{"compound": "MgSn2O5", "space_group": "Cmcm", "method": "DD-r2SCANH with spin-orbit coupling", "calculated band-gap energy [eV]": 5.1}